Calculated properties

According to DFT-HSE06, Mg$_{3}$MoN$_{4}$ [C2/m] has a computed band gap of 2.71 eV.
According to DFT-HSE06, TlAg$_{2}$ScF$_{6}$ [R$\bar{3}$] has a computed band gap of 5.18 eV.
According to DFT-HSE06, SbClF$_{8}$ [P$\bar{1}$] has a computed band gap of 5.43 eV.
At the DFT-HSE06 level, Li$_{3}$Tb$_{2}$YSe$_{6}$ [C2/m] (remark: 4f levels left out) shows a computed band gap of 2.34 eV.
At the DFT-HSE06 level, Cu$_{6}$CrO$_{8}$ [Pm$\bar{3}$] shows a computed band gap of 2.44 eV.
According to DFT-HSE06, YSc$_{3}$Zr$_{2}$N$_{6}$ [C2/m] has a computed band gap of 0.00 eV.
At the DFT-HSE06 level, MnThI6 [P-31m] shows a computed band gap of 2.96 eV.
At the r2SCAN+rVV10 level, KYMgBr$_{6}$ [P$\bar{3}$1c] shows a computed band gap of 4.76 eV.
At the r2SCAN+rVV10 level, Rb$_{2}$PoI$_{6}$ [I4/m] shows a computed band gap of 2.06 eV.
At the DFT-r2SCAN level, AgCuSnSe4 [Imma] shows a computed band gap of 0.00 eV.
At the DFT-r2SCAN level, orthorhombic HoNi5Si3 [Pnma] (remark: 4f levels left out) shows a computed band gap of 0.00 eV.
At the DFT-r2SCAN level, AgTa$_{2}$F$_{11}$ [Ibam] shows a computed band gap of 3.24 eV.
According to r2SCAN+rVV10, C$_{12}$H$_{14}$N$_{6}$Ni [P$\bar{1}$] has a computed band gap of 3.09 eV.
According to DFT-HSE06, Na2FeSnO4 [P2/m] has a computed band gap of 1.71 eV.
According to r2SCAN+rVV10, Cs$_{2}$CuI$_{3}$ [C2/c] has a computed band gap of 2.98 eV.
At the DFT-r2SCAN level, Li$_{6}$RuH$_{8}$ [Fm$\bar{3}$m] shows a computed band gap of 1.61 eV.